Within HSE, monoclinic Ta2Re4W [C2/m] is found to have a ΔE_f of -0.19 eV/atom.
A Ba-for-Ca substitution (BaCa) (6-fold site) in rhombohedral Ca4IrO6 [R-3c] (sublattice concentration 1/16) was studied in DFT-LDA, where its total spin moment per cell equals 4 μB and its max. atomic spin moment m_s equals 0.575 μB.
Within PET-OMAD-S (machine-learned potential), orthorhombic ordered Ta1.5Nb0.5Ga [Amm2] is found to have a ΔE_f of -0.12 eV/atom.
orthorhombic Ta2Nb4CN5 [Pmm2] was studied in GGA-PBEsol, where its DOS within ~0.4 eV of E_F equals 0.304 states/eV per atom.
Within PET-MAD-S 1.6 (machine-learned potential), a neutral Ti vacancy in TiPt2Al [P4/mmm] (under -1% of biaxial strain in the (001) plane, 48-atom cell, from the pure elements) is found to have a ΔE_f of 1.99 eV.
tetragonal Cs2AsF5 [I4mm] was studied in MS-PBEl (remark: doubtful), where its reciprocal of the direction-averaged inverse hole effective mass equals 8.653 m0.
Within GGA-PBEsol, monoclinic Y3Au4Ga2 [C2/m] is found to have a mean atomic volume of 20.4 Å³/atom.
Lu substituting for Sc in Sc2MnPd9 [P4/mmm] (1 in 4) was studied in r2SCAN+rVV10, where its DOS within ~0.4 eV of E_F equals 0.697 states/eV per atom, its spin polarization near E_F equals -2.31 %, its total spin moment per cell equals 9.234 μB and its max. atomic spin moment m_s equals 4.276 μB.
Within HSEsol, a nanosheet of monoclinic NbWS2Te2 [Cm] (2-layer-thick film) (remark: doubtful) is found to have a WF of 5.22 eV.
Nb substituting for Ir in IrO2 [P42/mnm] (1 in 8) was studied in r²SCAN, where its DOS within ~0.4 eV of E_F equals 0.399 states/eV per atom.
The (100) surface of orthorhombic CdHgSSe [Pmn21] (8.5 Å thick film) was studied in r²SCAN, where its ionization potential (IP) equals 6.02 eV.
Within WC, the neutral C vacancy (VC) in orthorhombic potassium silver carbonate (KAgCO3) [Pcca] (24-atom supercell, referenced to the pure elements) (remark: doubtful: it includes the strain energy of another functional's geometry) is found to have a ΔE_f of 7.59 eV.